Computed values

tetragonal Nb$_3$B$_2$ (111)/hexagonal SrPd$_5$ (10$\bar{1}$0) by r²SCAN+rVV10 → work of separation 4.94 J m-2, minimum interfacial distance 2.08 Å, work function of Nb$_3$B$_2$ minus that of SrPd$_5$ -1.14 eV
LaGa$_2$Al$_2$ intermetallic (I4/mmm) by DFT-r2SCAN → volume per atom 20.3 Å³/atom
hexagonal Hf (10$\bar{1}$0)/marcasite-type NiSb$_2$ (010) by r²SCAN+rVV10 → work of separation 3.48 J m-2, minimum interfacial distance 2.68 Å, work function of Hf minus that of NiSb$_2$ -0.695 eV
a-SiO$_2$/CeO_x/a-HfO$_2$ by DFT-r2SCAN (remark: a learned potential made the glass) → change in threshold voltage -0.481 V, thickness increment Δt 2.98 Å, relative energy per cation (crystalline oxide = 0) 0.513 eV
hexagonal WS$_2$ (0001)/cubic PbTe (100) by r²SCAN+rVV10 → work of separation 0.342 J m-2, minimum interfacial distance 3.55 Å, interface dipole barrier 0.0723 eV
hexagonal BN (0001)/trigonal B$_2$O$_3$ (01$\bar{1}$1) by r²SCAN+rVV10 → work of separation 0.282 J m-2, minimum interfacial distance 2.82 Å, interface dipole barrier -0.103 eV
NbGe$_2$ (niobium digermanide) (I4/mmm) by r²SCAN+rVV10 → adhesion energy per unit area on GaN(10$\bar{1}$0) at the r²SCAN+rVV10 level 1.95 J m-2, excess energy per unit area of the interface with GaN(10$\bar{1}$0) (r²SCAN with rVV10 nonlocal correlation) 1.59 J m-2, wetting ratio W$_{ad}$/2γ with GaN(10$\bar{1}$0) (r²SCAN+rVV10) 0.67
Fm-3m ThGe(100) on Fm-3m Al(100) by r²SCAN+rVV10 → work of separation 1.79 J m-2, minimum interfacial distance 2.55 Å, work function of ThGe minus that of Al -0.602 eV
bcc Na (110)/hexagonal Zn (10$\bar{1}$0), coincidence cell 4 by r²SCAN+rVV10 → work of separation 0.984 J m-2, minimum interfacial distance 2.88 Å, work function of Na minus that of Zn -1.39 eV
antifluorite Rh$_2$P (110)/CrB-type NiB (111) by r²SCAN+rVV10 → work of separation 2.96 J m-2, minimum interfacial distance 2.01 Å, work function of Rh$_2$P minus that of NiB -0.448 eV
fcc Pt (100)/tetragonal FePt (101), coincidence cell 3 by r²SCAN+rVV10 → work of separation 4.26 J m-2, minimum interfacial distance 2.52 Å, work function of Pt minus that of FePt 1.07 eV
cubic CaS (100)/tetragonal SrTiN$_2$ (001) by r²SCAN+rVV10 → work of separation 1.35 J m-2, minimum interfacial distance 2.68 Å, interface dipole barrier 2.05 eV
Fm-3m Ni(100) on F-43m GaP(100) by r²SCAN+rVV10 (remark: this method failed a lab check: work of separation) → work of separation 3.73 J m-2
cubic KCl (100)/cubic Si (100) by r²SCAN+rVV10 → minimum interfacial distance 2.27 Å, interface dipole barrier -1.72 eV
amorphous Mg$_{0.7}$Al$_{0.3}$O$_{1.15}$ on GaN by r²SCAN with hybrid band edges (remark: a learned potential made the glass) → valence band offset ΔE$_v$ (positive if lower in Mg$_{0.7}$Al$_{0.3}$O$_{1.15}$) 1.50 eV
Fm-3m K2Se(111) on P63/mmc MoTe2(0001) by r²SCAN+rVV10 → work of separation 0.230 J m-2, minimum interfacial distance 3.43 Å, interface dipole barrier -0.956 eV
Mo$_x$W$_{1-x}$S$_2$ (x = 0.75)/ZrS$_2$ bilayer by r²SCAN+rVV10 with HSE06 band edges (remark: this method failed a lab check: barrier for holes) → valence band offset ΔE$_v$ (positive if lower in Mo$_{0.75}$W$_{0.25}$S$_2$) -0.785 eV
cubic FeNi$_3$ (110)/cubic BaSnO$_3$ (110) by r²SCAN+rVV10 → minimum interfacial distance 1.89 Å, interface dipole barrier 0.182 eV
cubic GaAs (110) covered by half-Heusler LiZnN (110) by r²SCAN+rVV10 with HSE06 band edges → valence band offset ΔE$_v$ (positive if lower in GaAs) -0.748 eV, conduction band offset ΔE$_c$ (positive if lower in GaAs) -0.155 eV
Fm-3m Ca(110) on Cm ScAl3N4(010) [wurtzite (11-20)] by r²SCAN+rVV10 (remark: this method failed a lab check: work of separation) → work of separation 1.49 J m-2
P4/mmm TiAl(110) on R-3m Ba2NF(10-14) by r²SCAN+rVV10 with HSE06 band edges (remark: this method failed a lab check: a barrier's change between two metals on one substrate) → electron injection barrier 0.0241 eV, hole injection barrier 1.81 eV
β-Ta$_2$N (0001)/cubic Rb$_2$S (111) by r²SCAN+rVV10 → minimum interfacial distance 2.52 Å, interface dipole barrier 4.21 eV
orthorhombic strontium zirconate (Pnma) by DFT-r2SCAN → rigidity modulus 90 GPa, E-modulus 227 GPa [measured: Young's modulus = 170 GPa (perovskite)]
L12 Cu$_3$Al (Pm$\bar{3}$m) by DFT-r2SCAN → volume per atom 12.1 Å³/atom
tetragonal V$_3$B$_2$ (100)/cubic SrO (100) by r²SCAN+rVV10 → minimum interfacial distance 1.84 Å, interface dipole barrier 2.83 eV
D0a TaNi$_3$ (010)/rhombohedral LaCuO$_2$ (11$\bar{2}$0) by r²SCAN+rVV10 (remark: this method failed a lab check: work of separation) → work of separation 2.27 J m-2
calcium indium oxide Ca$_6$In$_2$O (Fm$\bar{3}$m) by DFT-r2SCAN → volume per atom 27.3 Å³/atom
fcc Ag (110)/cubic CsAu (110) by r²SCAN+rVV10 (remark: this method failed a lab check: work of separation) → work of separation 1.04 J m-2
junction between GaP$_{1-x}$Sb$_x$ (x = 0.125) and AlAs$_{1-x}$P$_x$ (x = 0.125), strained to GaAs (001) by HSE06 + SOC → conduction band offset ΔE$_c$ (positive if lower in GaP$_{0.875}$Sb$_{0.125}$) -0.0886 eV, valence band offset ΔE$_v$ (positive if lower in AlAs$_{0.875}$P$_{0.125}$) 0.560 eV, calculated energy gap of GaP$_{0.875}$Sb$_{0.125}$ 1.50 eV, calculated energy gap of AlAs$_{0.875}$P$_{0.125}$ 1.97 eV
Fm-3m Al(100) on I4/mmm Sr3Ti2O7(001) by r²SCAN+rVV10 with HSE06 band edges (remark: this method failed a lab check: a barrier's change between two metals on one substrate) → electron injection barrier 0.0347 eV, hole injection barrier 3.42 eV
monoclinic PbTi$_3$O$_7$ (001)/cubic GaP (111)A, coincidence cell 3 by r²SCAN+rVV10 → work of separation 1.15 J m-2, minimum interfacial distance 1.82 Å, interface dipole barrier 0.410 eV
tetragonal Sr$_2$TiO$_4$ (001) covered by cubic ScNiSb (100) by r²SCAN+rVV10 with HSE06 band edges → valence band offset ΔE$_v$ (positive if lower in Sr$_2$TiO$_4$) 2.82 eV, conduction band offset ΔE$_c$ (positive if lower in Sr$_2$TiO$_4$) -0.359 eV